compound & case & method & remark & density of states within about 0.2 eV of the Fermi level [states/eV per atom] & spin polarisation near the Fermi level [%] & largest spin moment on one atom [μB] \\
\hline
IrMnCrSi & (110)-oriented film, ~8 Å thick, outermost Cr replaced by V & SOGGA & doubtful & 0.773 & 12.88 & 3.077 \\